Computed values

Crystal	Symmetry	Functional	Energy of formation [eV/atom]
chalcopyrite CuGaS<sub>2</sub>	I-42d	LAK	-0.8
YbAl<sub>2</sub>	Fd-3m	optB86b-vdW	-0.5